Calculated properties

According to DD-PBE0 on HSE06 geometries, Sc replacing Ga adjacent to a vacant Ga site in GaN (charge -2, spin 1/2, about C1 symmetry, nucleus: Ga with 4 N at 1.95 Å, 3.49 Å from the atom with the most spin) has an e²qQ/h for ⁶⁹Ga of 1.90 MHz and an atomic spin population (Voronoi partitioning) of -0.001 electrons.